Calculated properties

dissociative electron capture by gaseous Ta(GeH3)Cl4 to give Ta(GeH3)Cl3 + Cl⁻ | PBE0-D3(BJ)//ωB97X-D3(BJ) (remark: not checked against measurements) | 0 K thermochemical threshold energy 0.35 eV
amorphous mixed oxide of indium, gallium and zinc in the atomic proportions 1:1:2, O atom (bonded to 2 In and 2 Zn at 1.86 to 2.17 Å), defect-free quenched configuration #4 | LAK on r²SCAN geometries (remark: such values missed their lab check; a learned potential made the glass) | oxygen-17 quadrupolar coupling C_Q 1.79 MHz